Calculated properties

| Compound | Symmetry | System | Functional | Remark | Surface formation energy [J/m^2] |
|---|---|---|---|---|---|
| BaNiSn2 intermetallic | R-3m | (11-20)-oriented surface, t_film = 4.3 Å | r2SCAN | - | 0.72 |
| silver zinc vanadium oxide (AgZnVO4) | I-4 | (100)-oriented surface, t_film = 12.6 Å | HSE06 | - | 0.44 |
| hafnium vanadium oxide (HfVO4) | Pmmm | (100)-oriented surface, t_film = 7.7 Å | MACE-MPA-0 (machine-learned potential) | - | 1.48 |
| Ag2Al intermetallic | P21/m | (010)-oriented surface, t_film = 8.9 Å | r2SCAN+SOC | doubtful: it includes the strain energy of another functional's geometry | 1.06 |
| Ti3CuZn2 intermetallic | P4/mmm | (110)-oriented surface, t_film = 7.8 Å | PBEsol | - | 1.91 |
| La5CoAu2 | Pbam | (010) surface, 12.4 Å film | MACE-MPA-0 (machine-learned potential) | - | 0.59 |
| Hf3Ru2Ir intermetallic | P4/mmm | (110)-oriented surface, t_film = 9.2 Å | PET-OMat-S (machine-learned potential) | - | 1.81 |
| gallium aluminum nitride (GaAl2N3) | I-4m2 | (100)-oriented surface, t_film = 9.4 Å | PBEsol | - | 2.26 |
| Ag3Cu4 intermetallic | I4/mmm | (100)-oriented surface, t_film = 7.1 Å | HSE06 | doubtful: it includes the strain energy of another functional's geometry | 1.12 |
| Zr2VN2 | C2/m | (110) surface, 16.4 Å film | PET-MAD-S 1.6 (machine-learned potential) | - | 2.60 |
| Ta2NbGa2 intermetallic | P4/mbm | (100)-oriented surface, t_film = 3.4 Å | BEEF-vdW | doubtful: it includes the strain energy of another functional's geometry | 2.49 |
| lead tin selenide (PbSnSe2) | R-3m | (11-20)-oriented surface, t_film = 6.4 Å | LDA | doubtful: it includes the strain energy of another functional's geometry | 0.61 |